Computed values

Formula & Case & Method & Remark & Result \\
\hline
amorphous InGaZnO4 & O atom (bonded to 1 In and 2 Ga at 1.81 to 2.15 Å), defect-free, quenched sample 4 & r²SCAN & such values missed their lab check; a learned potential made the glass & quadrupole coupling C_Q of ¹⁷O 5.30 MHz; field-gradient asymmetry η 0.50 \\
vacancy-compensated Sr-doped ZrO2 (monoclinic, P21/c) with 3.12% Sr on cation sites and 1.56% vacancies on O sites & stress-free, Zr31SrO63 SQS supercell, one configuration & HSE & - & mean static permittivity (at fixed strain) 19.5; lowest principal static permittivity (at fixed strain) 16.6; middle principal static permittivity (at fixed strain) 20.3; highest principal static permittivity (at fixed strain) 21.5 \\
Ru(10-10) slab with a single Ag-for-Ru substitution at 3.0 Å depth & - & rev-vdW-DF2 & this method missed its lab check on pure metals & substitution energy (Ag taken from solid Ag, Ru returned to solid Ru) 1.89 eV; segregation energy (from the like site 4.6 Å deep, negative if this site is favored) 0.16 eV \\
Cl* on Si-terminated tetragonal WSi2(112) & - & rev-vdW-DF2 & - & zero-point energy change on adsorption 0.03 eV; net Bader charge on the adsorbate -0.74 e; work function change on adsorption (one adsorbate per 1.24 nm²) 0.22 eV; highest harmonic wavenumber of the adsorbate 314 cm-1 \\
amorphous SiO2 with 4.1 OH/nm² & reaction [C4H10O2Si]H* + HfCl4 → [C4H10O2Si]HfCl3* + HCl at a full inhibitor layer of butyltrihydroxysilane (bound by Si(nBu)(OH)3 + H* → SiC4H11O2* + H2O; 2.8 per nm²), supercell area 1.45 nm², p_gas = 10 Pa & transition-state theory on ωB97M-V//r2SCAN+rVV10 & not checked against measurements; one patch of a glass that a learned potential made; the slab has a lower form; with estimated vibrations & log10 of the net rate per site in s⁻¹, ignoring competing reactions (150 °C) 2.0; log10 of the net rate per site in s⁻¹, ignoring competing reactions (250 °C) 3.8; log10 of the net rate per site in s⁻¹, ignoring competing reactions (350 °C) 4.1 \\
wurtzite AlN with In on 8.33% of the cation sites, with the dopants filling whole columns along c & stress-free, Al44In4N48 cell, single domain & GGA-PBEsol & not checked against measurements & piezoelectric constant e33 1.49 C/m²; piezoelectric constant e31 -0.63 C/m²; piezoelectric constant e15 -0.36 C/m²; piezoelectric constant e31,f of a clamped film -1.07 C/m² \\
bare Mo(110) surface & Mo(CO)6 adsorbed on a full inhibitor layer of 1-hexyne (bound by BuCCH → C6H9* + ½ H2; 5.9 per nm²), 1.54 nm² periodic slab model & optB88-vdW//r2SCAN+rVV10 & not checked against measurements & molecular adsorption energy (negative if bound) -0.45 eV \\
F interstitial in amorphous In-Zn-O (In:Zn = 5:1) & site where it relaxes to a fluoride ion in charge state -1, F coordinated to two In atoms at 2.11 and 2.12 Å, EF at the CBM, relative to ½F2 & HSE & a learned potential made the glass; not checked against measurements; one site in one model & formation energy (charge -1) -2.90 eV \\
O vacancy near the SiO2/Si3N4 interface & d_int = 0.2 Å (in a-Si3N4, from interface #1) & TASK & one site in one model; shallow levels aren't counted; the carrier is trapped on other atoms nearby & stable charge with the Fermi level at the VBM of amorphous Si3N4 0.00 e; stable charge with the Fermi level at the CBM of amorphous Si3N4 -1 e \\
a-InGaZnO (In:Ga:Zn = 10:1:1) & In atom (bonded to 5 O; 3.43 Å from the defect) at interstitial H (charge +1; as a hydroxyl; nearest metals In at 2.6 Å, In at 2.7 Å, In at 2.8 Å, Ga at 3.0 Å and In at 3.2 Å) & r²SCAN & not checked against measurements; a learned potential made the glass; without the cell's charged background, about 0.2 eV higher per unit of positive charge; with the core hole its sign may differ & initial-state In 1s binding-energy shift (relative to its element's mean in the defect-free film) 0.06 eV; initial-state In 1s binding-energy shift (relative to the same atom without the defect) 0.14 eV \\
gas-phase reaction GaCl2(NEtMe) → GaCl2 + NEtMe & - & a collision-limit estimate on r2SCAN-D4//PBE0-D3(BJ) & not checked against measurements & log10 of an upper bound on the high-pressure rate constant in s⁻¹ (200 °C) -11.4; log10 of an upper bound on the high-pressure rate constant in s⁻¹ (300 °C) -6.0; log10 of an upper bound on the high-pressure rate constant in s⁻¹ (400 °C) -2.2 \\
GaN(0001) with OH and H2O coadsorbed in a 3:1 ratio and occupying all top-layer Ga sites & band of the O-H stretch of hydrogen-bonded OH2 bonded to Ga (the 2nd highest in wavenumber of 5 such; one mode per cell), slab model with a cell area of 1.0 nm² & rev-vdW-DF2 & not checked against measurements; the slab has an unscreened polarization field & infrared intensity (per cell, field normal to the surface) 3.2 km/mol \\